compound & symmetry & system & functional & remark & result \\
\hline
SiO2(101) (α-cristobalite, OSiMe3: 2.4 nm⁻², OH: 2.4 nm⁻²) & - & F atom (bonded to Ta; accepting an H bond from O; one of 4 alike) of intact adsorbed TaF5, adsorbed at a surface density of 0.61 × 10¹⁴ per cm² & r2SCAN ΔSCF on r2SCAN+rVV10 geometries & its lab check passed, but had no case like this; one of several forms of this termination & F 1s core ionization energy (relative to the vacuum level of the surface with no adsorbate, calibrated using one experimental peak) 690.64 eV \\
the reaction Ti(N(CH3)2)2Cl2* + H* → Ti(N(CH3)2)Cl2* + HN(CH3)2* on Si-terminated C49-TiSi2(021) (axes a < c < b) & - & - & RPBE//rev-vdW-DF2 & - & E_act vs. separately adsorbed reactants 1.92 eV \\
aqueous cleavage of the Sn-O bond of Sn(CH3)(OH)2-OSn(OH)2CH3 (a cluster model of a tin-oxo resist) by HF2⁻ with NH4⁺ & - & 3 additional explicit water molecules, 1 M preassociated etchant, incoming ligand binds to the metal first & ωB97M-V/C-PCM//B3LYP-D4 & this method missed its lab check; includes the metal's uptake of water; the metal may hold too few waters; forms with a further bridge, which can be much lower, were left out & reactant-complex free energy at 25 °C, referenced to the free reactants -29.9 kJ mol⁻¹; free energy of the Sn–F bond-forming transition state TS1 relative to the isolated reactants at 25 °C -6.3 kJ mol⁻¹; G(TS2) − ΣG(isolated reactants) for the Sn–F bond-forming step at 25 °C -28.5 kJ mol⁻¹; free energy of intermediate 2, with the bond unbroken and a new non-aqua ligand on the metal centre, relative to the isolated reactants at 25 °C -72.0 kJ mol⁻¹; ΔG‡ of TS3 (step with 2 H transfers) with respect to the separated reactants at 25 °C -48.8 kJ mol⁻¹ \\
hexagonal GaN (P63mc) with Zr substituting for 2.78% of the Ga atoms (1.2×10²¹ cm⁻³) & - & periodic neutral impurities, r2SCAN lattice of the undoped host, spin-orbit coupling neglected & LAK on r2SCAN geometries & the same calculation in HSE06 missed its lab check & cc component of the optical mass tensor for undoped host bands rigidly filled to the same electron density 0.427 m_0; optical effective mass for E ⊥ c (pure host, rigid bands, equal electron count) 0.478 m_0 \\
reaction Hf(cyclo[CCHCHCHCH])(NH)Cl* → Hf(cyclo[CCHCHCHCH])Cl* + NH* on Hf/N-terminated HfN(100) & - & - & harmonic transition-state theory on r2SCAN+rVV10//rev-vdW-DF2 & the same calculation in rev-vdW-DF2 missed its lab check on barriers & log10 of the rate constant of the forward reaction in s⁻¹ at 200 °C -9.1; log10 of the rate constant of the forward reaction in s⁻¹ at 300 °C -5.3; log10 of the rate constant of the forward reaction in s⁻¹ at 400 °C -2.6; log10(k_rev/s⁻¹) at 300 °C, per site at unit coverages 8.4 \\
HfSiO4 & I41/amd & N on O's site next to a vacancy of O, charge +3, C1 symmetry & RPBE at r2SCAN's lattice & - & N-O bond distance at the defect site 1.565 Å \\
AlF3 & - & F knock-on, α-AlF3 structure, struck atom bonded to 2 Al, 176-atom cell, T = 0 K, recoil about 3° from the reverse of one bond vector, 29° off the nearest bond vector, 57° to the c axis, passing 0.8 Å from the F atom 5.0 Å ahead, one 39.1 eV recoil run & DFT (r2SCAN) & not checked against measurements & excess potential energy ΔE_pot over the pristine lattice at the trajectory's highest-energy snapshot 28.56 eV \\
monoclinic HfO2(-111) hydroxylated to 2.3 terminal OH/nm² and 2.3 bridging OH/nm² & - & reaction O-H* + O-SiH(NMe2)2* → (O)2SiH(NMe2)* + HNMe2 (later ligand exchange; following O-H* + SiH(NMe2)3 → O-SiH(NMe2)2* + HNMe2; the grafted Si is bonded to one O of the surface), periodic cell with a 1.31 nm² cross section & r2SCAN+rVV10 & this method missed its lab check on barriers; a higher saddle may lie on the way; other bonds change too; the by-product is still bonded & backward activation energy from the adsorbed product complex 0.14 eV \\
the gas-phase dissociative electron attachment e⁻ + Mg(EtCp)(NH2) → Mg(NH2) + EtCp⁻ & - & - & r2SCAN-D4//ωB97X-D3(BJ) & not checked against measurements & Eth (thermochemical, 0 K) 1.73 eV \\
ZrO2 & P2_1/c & baddeleyite-type, a < b < c setting, β = 99°, fully relaxed uniaxial tension in the [001] direction & DFT-PBEsol & - & true axial stress σt under 9.7% tensile strain 18.0 GPa \\
monoclinic Ga2O3 & - & H-Ti pair (H_i–Ti_Ga), charge +1, spin 1/2, on the Ga site with 6 O at a mean 2.00 Å, about C1 symmetry, nucleus: Ga with 6 O at 1.93 to 2.09 Å, 3.04 Å from the atom with the most spin & r2SCAN on HSE06 geometries & - & ⁶⁹Ga nuclear quadrupole coupling eQV_zz/h 8.62 MHz; spin-up minus spin-down electron count in the atom's Voronoi cell 0.010 electrons \\
(110) MgF2 surface & - & reaction Mg* + 2 F* + CH3SH(g) → Mg vacancy + MgF(SCH3)(g) + HF(g) at a top Mg atom (originally bonded to 5 F), lateral cell area of 1.58 nm² & RPBE//r2SCAN+rVV10 & r2SCAN+rVV10 missed its lab check on which materials etch & overall reaction energy per atom removed 5.03 eV \\
a Ge dangling bond (backed by three Ge) near the interface of HfO2 on Ge(001) & - & 0.7 Å into the Ge from interface 2, the lower (001) face of Ge against HfO2, total charge 0, reaction: among the atoms of Ge• + HCl, a step that breaks Ge-Ge, Hf-O and O-H and forms Ge-H and Hf-Cl & r2SCAN+rVV10 & one path at one site in one model; a more direct path may be much lower; the start was held apart, and is no minimum; more than one step, with one saddle converged; not checked against measurements & activation barrier in the forward direction 1.91 eV \\
rutile GeO2 & P42/mnm & Si on Ge's site next to a vacancy of O, charge 0, C2v symmetry & HSE06 at r2SCAN's lattice & - & length of the shortest Si–O bond at the defect center 1.673 Å \\
intermediate of the gas-phase ligand exchange Ir(EtCp)(CO)2 + AlCl3 → IrCl(CO)2 + Al(EtCp)Cl2 & - & spin singlet, original and newly formed bonds coexisting & PW6B95-D3(BJ)//ωB97X-D3(BJ) & not checked against measurements & H(298 K) − ΣH(free reactants, 298 K) -22.0 kJ mol⁻¹ \\
diamond-cubic Ge & - & interstitial Cr atom, at the measured lattice, charge +1, spin 5/2, about Td symmetry, nucleus: Ge with 4 Ge at 2.43 to 2.44 Å, 5.01 Å from the atom with the most spin, mean of 4 alike & hybrid DFT (HSE06) & - & spin-up minus spin-down electron count in the atom's Voronoi cell 0.003 electrons; s-projected spin magnetization within the atom's PAW sphere 0.003 electrons; p-orbital spin population in the atom's PAW sphere -0.002 electrons; atomic d spin population ρd (PAW sphere) 0.001 electrons \\
O vacancy with added H near the interface of SiO2 on the polar faces of 4H-SiC & - & 5.0 Å deep in amorphous SiO2 measured from interface 1, SiO2 on the (0001) Si face of 4H-SiC & HISS & one site in one model; one charge is only metastable; the passivant doesn't stay bonded at the defect; its depth differs with its charge; the same calculation in HSE06 missed its lab check & +3/+1 CTL referenced to the 4H-SiC VBM -0.52 eV; +2/+1 CTL referenced to the 4H-SiC VBM -1.66 eV \\
amorphous indium gallium zinc oxide with an atomic ratio of In:Ga:Zn = 3:2:1 & - & Zn atom (neighbours O at 1.91, 1.91 and 2.09 Å; H at 1.64 Å; nearest metal Zn at 3.05 Å; 1.64 Å from the defect) at interstitial H (charge -1; as H on metal; nearest metals Zn at 1.6 Å, In at 1.9 Å, In at 2.8 Å, Ga at 3.1 Å and In at 3.4 Å) & HSE06 on r2SCAN geometries & such values missed their lab check; a learned potential made the glass; usually not the lowest form at this charge; includes a lasting rearrangement of the glass & ⁶⁷Zn C_Q 23.3 MHz; η (EFG) 0.64 \\
Ag & Fm-3m & La_Ag at the (111) CTB & RPBE on rescaled r2SCAN geometries (VASP) & not checked against measurements & E_seg at the site nearest the fault plane, negative for binding -0.023 eV; segregation energy to the near-fault site favored by r2SCAN, though not by this method, with negative values indicating binding -0.015 eV \\
AlP & F-43m & under [111] uniaxial tensile stress & DFT (r2SCAN) & - & elastic strain energy per atom under a tensile strain of 15% 196.4 meV/atom; elastic strain energy per atom under a tensile strain of 17.5% 252.6 meV/atom; elastic strain energy per atom under a tensile strain of 20% 308.3 meV/atom \\
H-terminated Si(111) with 7.8 H per nm² replaced by F & - & one impact of a neutral 50 eV Ar atom, incident along the surface normal, on a trajectory passing 1.72 Å from the F atom 1.6 Å above the top and 1.72 Å from the Si atom at the top, substrate at 0 K, at the moment of maximum force on the projectile & RPBE on r2SCAN geometries & not checked against measurements; one trajectory, not a mean & potential energy referenced to the undisturbed surface and a distant projectile 25.08 eV \\
cubic GaAs & - & H-S pair (H_i–S_As), charge-state-specific ground-state geometry & DFT (r2SCAN) & the pair may not be bound & relaxation volume (charge state +2, electron reservoir at the VBM) 12.8 Å^3; relaxation volume in charge state +2 with the Fermi level at the conduction band minimum 48.3 Å^3; biaxial strain coefficient of the defect formation energy ((001) plane, tensile positive), lowest value over all orientations, charge state +2, Fermi energy at the valence-band edge -70 meV/%; largest (most positive) strain derivative of the formation energy among defect orientations, (001) biaxial tension, charge state +2, Fermi level at the valence band maximum -64 meV/%; strain derivative of the defect formation energy for uniaxial stress along [110] (tensile strain positive), charge state +2, EF at the VBM, minimum over defect orientations -47 meV/%; upper limit over orientations of the formation energy vs. tensile strain slope, uniaxial stress along [110], charge +2, Fermi energy at the valence band edge -17 meV/% \\
amorphous Ga-Zn oxide (Ga:Zn = 1:2) & - & O atom (bonded to 1 Ga and 3 Zn; 3.20 Å from the defect) at an O vacancy holding one H (charge +1; as H on metal; the missing O was bonded to 3 Ga; nearest metals Ga at 1.8 Å, Ga at 1.9 Å, Ga at 2.5 Å, Zn at 3.4 Å and Zn at 3.6 Å) & LAK on r2SCAN geometries & such values missed their lab check; a learned potential made the glass; includes a lasting rearrangement of the glass & ¹⁷O quadrupolar coupling constant C_Q -2.29 MHz \\
bare anatase TiO2(101) & - & Cl atom (bonded to Ta, and to Ti of the surface; one of 2 alike) of intact adsorbed TaCl5, coverage 0.86 per nm² & PBEsol ΔSCF on r2SCAN+rVV10 geometries & not checked against measurements & Cl 2p3/2 BE shift from the 5-atom average of Cl bonded to Ta in gas-phase TaCl5 -2.01 eV \\
AlP (F-43m) with C replacing 3.12% of the P atoms (7.6×10²⁰ cm⁻³) & - & periodic neutral impurities, r2SCAN lattice of the undoped host, spin-orbit coupling neglected & DFT (r2SCAN) & not checked against measurements & depth of the Fermi level below the VBM 0.121 eV; E_CBM − EF 2.043 eV \\
gaseous GaClBr & - & name: bromochlorogallium & G0W0@ωB97X-D3(BJ)//ωB97X-D3(BJ) & not checked against measurements & BE of occupied level 1 (levels counted from the highest, degeneracies grouped) 9.1 eV; BE of occupied level 2 (levels counted from the highest, degeneracies grouped) 11.1 eV; BE of occupied level 3 (levels counted from the highest, degeneracies grouped) 11.3 eV; BE of occupied level 4 (levels counted from the highest, degeneracies grouped) 12.1 eV; BE of occupied level 5 (levels counted from the highest, degeneracies grouped) 12.3 eV; BE of occupied level 6 (levels counted from the highest, degeneracies grouped) 13.0 eV \\
gas-phase dissociative ionization of the NbF5–tetrahydrofuran complex to the THF radical cation, neutral NbF5 and 2 electrons & - & thf: tetrahydrofuran & B2GP-PLYP-D3(BJ)//ωB97X-D3(BJ) & not checked against measurements & Eth (thermochemical, 0 K) 10.57 eV \\
ZrC & Fm-3m & Au on Zr's site & PBEsol on r2SCAN geometries & not checked against measurements & solution energy of Au relative to bulk Au and bulk Zr 6.88 eV \\
bare CoSi2(111) slab whose topmost trilayer is Si–Co–Si & - & Cl atom (bonded to Si of the surface) of reacted MoOCl4 (split into Cl2MoO (on Co and Si), Cl (on Si) and Cl (on Co and Si)), adsorbed at a surface density of 0.91 × 10¹⁴ per cm² & r2SCAN ΔSCF on r2SCAN+rVV10 geometries & its lab check passed, but had no case like this; other products may be lower & BE(Cl 2p3/2) relative to the Fermi edge with single-line experimental calibration 198.32 eV \\
the reaction MoH2(EtCp)2* → MoH(EtCp)2* + H* on Mo(110) precovered with 9.1 CO per nm² & - & 1.75 nm² cell & r2SCAN+rVV10//rev-vdW-DF2 & the same calculation in rev-vdW-DF2 missed its lab check on clean surfaces' barriers; an adsorbate's ring lies on the surface, and has nearly left its metal; an adsorbed state may be short-lived & activation energy (Ea) relative to the adsorbed reactant state 0.38 eV \\
amorphous Ga-Zn oxide (Ga:Zn = 1:1) & - & O atom (bonded to 2 Ga and 1 Zn at 1.86 to 1.96 Å), defect-free, quenched sample 7 & DFT (r2SCAN) & such values missed their lab check; a learned potential made the glass & ¹⁷O quadrupolar coupling constant C_Q 5.32 MHz; η (EFG) 0.34 \\
Ta2C & P-3m1 & Cr migration by the vacancy mechanism, on Ta's site, paired with a vacancy of Ta, rich limits set by the pure elements or spontaneous vacancies, ignoring other compounds & optB86b-vdW on r2SCAN geometries & the same calculation in r2SCAN missed its lab check; diffusion in real samples may be far faster & Q with thermal equilibrium vacancies (Ta-rich limit) 8.29 eV; Q with thermal equilibrium vacancies (C-rich limit) 7.30 eV \\